Simulation summary

1. monoclinic HfO2 (space group P21/c), Nb on Hf's site next to Sr on Hf's site, charge -2, spin 1/2, about C1 symmetry, nucleus: Hf with 7 O at 2.05 to 2.24 Å, 3.39 Å from the atom with the most spin: PBEsol on HSE06 geometries integrated spin magnetization in the atom's Voronoi volume 0.009 electrons
2. α-aluminium oxide (space group R$\bar{3}$c), Mg$_{\mathrm{Al}}$-Cu$_{\mathrm{i}}$ complex, charge +1, spin 1/2, about C1 symmetry, nucleus: Al with 6 O at 1.82 to 1.98 Å and 1 Cu at 2.26 Å, 2.26 Å from the atom with the most spin: HSE06 hybrid DFT ²⁷Al quadrupolar coupling constant -1.84 MHz, asymmetry parameter η 0.08, integrated spin magnetization in the atom's Voronoi volume -0.003 electrons, site-projected net spin of s character (PAW sphere) -0.001 electrons, p-projected spin magnetization within the atom's PAW sphere -0.001 electrons, d-orbital spin population in the atom's PAW sphere -0.001 electrons
3. Ru(C2H4)Cl3* dissociation into RuCl3* and C2H4* on the Al/Ru-terminated RuAl(110) surface: harmonic transition-state theory on rev-vdW-DF2 (remark: this method missed its lab check on barriers) log10 k$_{fwd}$ (s⁻¹) at 200 °C 11.5, log10 k$_{fwd}$ (s⁻¹) at 300 °C 11.7, log10 k$_{fwd}$ (s⁻¹) at 400 °C 11.9, log10 of the reverse reaction rate per site in s⁻¹ at unit coverages and 300 °C 11.9
4. C diffusion along the coincidence interface of Mo(110) with bcc Ta(110), matched at 9:8 surface cells, rotated by 19.5°, Ta strained by 1.1% and 1.1%: r2SCAN meta-GGA (remark: this method missed its lab check; an idealized interface; metastable, as the host can rebuild around the defect; the defect probably lies lower away from the interface; an atom of the conductor has entered the other material) segregation energy relative to the most stable site in bulk Mo (negative = favourable) -1.41 eV
5. OH-terminated α-cristobalite SiO$_{2}$(101) bearing 4.9 single Si–OH groups per square nanometer, adsorbed product of the step O-Zr(NEtMe)3* + O3 → O-Zr(NEtMe)2(NMeCHMe-OOOH)* (earlier: Zr(NEtMe)4 binds at O-H and loses NEtMe as HNEtMe), coverage 0.61 per nm²: r2SCAN on r2SCAN+rVV10 geometries (remark: the product may have lower forms) vacuum level with the adsorbate relative to that of the adsorbate-free surface -0.37 eV
6. wurtzite gallium(III) nitride, In$_{\mathrm{Ga}}$-V$_{\mathrm{N}}$ complex, in its lowest form at each charge: HSE06 hybrid DFT (remark: a charge isn't stable at this strain; not checked against measurements) E$_{form}$(ε$_{biax}$ = +2%) − E$_{form}$(ε$_{biax}$ = 0), (001) plane, q = 0 -81 meV
7. zinc-blende gallium(III) arsenide, Te$_{\mathrm{As}}$-V$_{\mathrm{Ga}}$ complex, charge -1, spin 1/2, about Cs symmetry, nucleus: As with 4 Ga at 2.45 to 2.47 Å, 4.05 Å from the atom with the most spin: PBEsol on HSE06 geometries (remark: sensitive to the k-mesh) integrated spin magnetization in the atom's Voronoi volume 0.034 electrons
8. decomposition of adsorbed C5H5 to adsorbed cyclo[CCHCHCHCH] and adsorbed H over Si/Ti-terminated Ti$_{5}$Si$_{3}$(0001): rev-vdW-DF2 (remark: the program warned about an electronic state) breaking C-H bond distance at the TS 1.53 Å, imaginary frequency of the transition state (magnitude, rigid slab) 1087 cm-1, transition-state net Bader charge of the adsorbate -1.14 e, ZPVE correction to the forward barrier height -0.15 eV